Q: What does ωB97M-V/SMD//B3LYP-D4 give for the aqueous reaction with reactants H$_2$O and Si(OH)$_3$(SiH$_2$OH) and products SiH$_2$(OH)$_2$ and SiH(OH)$_3$ (in pure water, 1 M undissociated molecules, continuum solvation only) (remark: checked against only a few measurements)?
A: The ΔG of reaction (25 °C) is -134.7 kJ mol⁻¹ and the electronic reaction energy ΔE is -118.9 kJ mol⁻¹.

Q: What does ωB97M-V/C-PCM//B3LYP-D4 give for the aqueous reaction with reactants H$_2$O and SiH$_3$(GeH$_3$) and products GeH$_3$(OH) and SiH$_4$ (in pure water, 1 M undissociated molecules, continuum solvation only) (remark: checked against only a few measurements)?
A: The ΔG of reaction (25 °C) is -10.2 kJ mol⁻¹.

Task: estimate the ωB97M-V/C-PCM//B3LYP-D4 result for the reaction CH$_3$COOH + Si(NH$_2$)$_4$ → Si(NH$_2$)$_3$(OC(O)(CH$_3$)) + NH$_3$ in aqueous solution (in pure water, 1 M undissociated molecules, continuum solvation only) (remark: checked against only a few measurements).
Answer: ΔG of reaction (25 °C) -40.1 kJ mol⁻¹

Q: What does ωB97M-V/SMD//B3LYP-D4 give for the aqueous reaction with reactants NH$_3$ and Si(OH)$_2$(OSiH$_3$)$_2$ and products Si(OH)$_2$(NH$_2$)(OSiH$_3$) and SiH$_3$(OH) (in pure water, 1 M undissociated molecules, continuum solvation only) (remark: checked against only a few measurements)?
A: The ΔG of reaction (25 °C) is 50.1 kJ mol⁻¹ and the electronic reaction energy ΔE is 53.6 kJ mol⁻¹.

Task: estimate the r2SCAN-D4/SMD//B3LYP-D4 result for the aqueous reaction HCl + Ge(OH)4 → H2O + GeCl(OH)3 (undissociated molecules at 1 mol/L in pure water, no explicit solvent) (remark: checked against only a few measurements).
Answer: ΔG of reaction (25 °C) -27.3 kJ mol⁻¹

Q: What does DLPNO-CCSD(T)/CBS//B3LYP-D4 plus ωB97M-V/SMD solvation give for the aqueous reaction H2O2 + [Si(OH)3(OAl(OH)3)]⁻ → [Al(OH)3(OOH)]⁻ + Si(OH)4 (undissociated molecules at 1 mol/L in pure water, no explicit solvent) (remark: checked against only a few measurements)?
A: The ΔG of reaction (25 °C) is 28.8 kJ mol⁻¹.

Task: estimate the LC-ωPBE-D3(BJ)/SMD//B3LYP-D4 result for the aqueous reaction with reactants HF and SiF(OH)$_2$(OSiH$_3$) and products SiH$_3$(OH) and SiF$_2$(OH)$_2$ (in pure water, 1 M undissociated molecules, continuum solvation only) (remark: checked against only a few measurements; the continuum hydrates HF too weakly).
Answer: ΔG of reaction (25 °C) -22.0 kJ mol⁻¹

Task: estimate the DLPNO-CCSD(T)/CBS//B3LYP-D4 plus ωB97M-V/SMD solvation result for the aqueous reaction Si(OH)(CH3)2(OSi(OH)3) + H3PO4 → Si(OH)(CH3)2(OP(O)(OH)2) + Si(OH)4 (in pure water, 1 M undissociated molecules, continuum solvation only) (remark: checked against only a few measurements).
Answer: ΔG of reaction (25 °C) 1.8 kJ mol⁻¹